Simulation summary

At the spin-polarised G0W0 from HSE06 level, Fe2CrVO6 [R3] (start: HSE06) shows a height of the lowest empty d state above the conduction band bottom from one-shot GW on top of HSE06 of 0.00 eV.
According to spin-polarised G0W0 from HSE06, ZnNi4O8 [R-3m] has a height of the lowest empty d state above the conduction band bottom from one-shot GW on top of HSE06 of 0.00 eV.
At the spin-polarised G0W0 from HSE06 level, ilmenite-type NiMnO3 (start: HSE06) shows a height of the lowest empty d state above the conduction band bottom from one-shot GW on top of HSE06 of 0.00 eV.
According to spin-polarised G0W0 from HSE06, Cu2Cd3O5 [Immm] has a height of the lowest empty d state above the conduction band bottom from one-shot GW on top of HSE06 of 1.79 eV.
At the spin-polarised G0W0 from HSE06 level, MgSn2VO6 [R-3] shows a height of the lowest empty d state above the conduction band bottom from one-shot GW on top of HSE06 of 4.06 eV.
According to spin-polarised G0W0 from HSE06, KMoO2 [R-3m] (start: HSE06) has a height of the lowest empty d state above the conduction band bottom from one-shot GW on top of HSE06 of 0.00 eV.
At the spin-polarised G0W0 from HSE06 level, Fe2AlVO6 [R3] shows a height of the lowest empty d state above the conduction band bottom from one-shot GW on top of HSE06 of 0.00 eV.
According to spin-polarised G0W0 from HSE06, CuFe(BO3)2 [R-3] (start: HSE06) has a height of the lowest empty d state above the conduction band bottom from one-shot GW on top of HSE06 of 0.00 eV.
According to spin-polarised G0W0 from HSE06, CuMoF5 [P-1] (start: HSE06) has a height of the lowest empty d state above the conduction band bottom from one-shot GW on top of HSE06 of 0.00 eV.
According to spin-polarised G0W0 from HSE06, Cu2NiSiO6 [R3] (start: HSE06) has a height of the lowest empty d state above the conduction band bottom from one-shot GW on top of HSE06 of 0.00 eV.
According to spin-polarised G0W0 from HSE06, InMoO3 [R-3] (start: HSE06) has a height of the lowest empty d state above the conduction band bottom from one-shot GW on top of HSE06 of 1.28 eV.
According to spin-polarised G0W0 from HSE06, NaCuMnGeO4 [I-4] (start: HSE06) has a height of the lowest empty d state above the conduction band bottom from one-shot GW on top of HSE06 of 3.67 eV.
At the spin-polarised G0W0 from HSE06 level, thortveitite-type Co2As2O7 shows a height of the lowest empty d state above the conduction band bottom from one-shot GW on top of HSE06 of 1.54 eV.
At the spin-polarised G0W0 from HSE06 level, Cu2BeO4 [Fd-3m] (start: HSE06) shows a height of the lowest empty d state above the conduction band bottom from one-shot GW on top of HSE06 of 0.00 eV.
At the spin-polarised G0W0 from HSE06 level, Ag2CrCO2F6 [P-1] (start: HSE06) shows a height of the lowest empty d state above the conduction band bottom from one-shot GW on top of HSE06 of 0.00 eV.
According to spin-polarised G0W0 from HSE06, YNiO3 [P21/c] (start: HSE06) has a height of the lowest empty d state above the conduction band bottom from one-shot GW on top of HSE06 of 0.00 eV.
At the spin-polarised G0W0 from HSE06 level, Ag2RuCO2F6 [P-1] (start: HSE06) shows a height of the lowest empty d state above the conduction band bottom from one-shot GW on top of HSE06 of 0.00 eV.
At the spin-polarised G0W0 from HSE06 level, Y2CuO4 [Cmce] shows a height of the lowest empty d state above the conduction band bottom from one-shot GW on top of HSE06 of 0.00 eV.
According to spin-polarised G0W0 from HSE06, Cu2MgO4 [Fd-3m] (start: HSE06) has a height of the lowest empty d state above the conduction band bottom from one-shot GW on top of HSE06 of 0.00 eV.
According to spin-polarised G0W0 from HSE06, CuMn(CO3)2 [C2/m] has a height of the lowest empty d state above the conduction band bottom from one-shot GW on top of HSE06 of 0.00 eV.
At the spin-polarised G0W0 from HSE06 level, CuAlCrO4 [C2/c] (start: HSE06) shows a height of the lowest empty d state above the conduction band bottom from one-shot GW on top of HSE06 of 0.00 eV.
At the spin-polarised G0W0 from HSE06 level, Ag2MnCO2F6 [P-1] (start: HSE06) shows a height of the lowest empty d state above the conduction band bottom from one-shot GW on top of HSE06 of 0.00 eV.
According to spin-polarised G0W0 from HSE06, NiSb2O6 [P42/mnm] (start: HSE06) has a height of the lowest empty d state above the conduction band bottom from one-shot GW on top of HSE06 of 3.27 eV.
At the spin-polarised G0W0 from HSE06 level, MgNi2O4 [I41/amd] shows a height of the lowest empty d state above the conduction band bottom from one-shot GW on top of HSE06 of 0.00 eV.